First-principles data

## the gas-phase dissociation SnHF2⁺ → SnF2 + H⁺
ωB97M-V//ωB97X-D3(BJ) results
remark: not checked against measurements
dissociation energy at 0 K: 5.34 eV